compound; theory; net magnetization [Bohr magnetons per atom]
C15 NbCo2; r2SCAN+rVV10; 1.10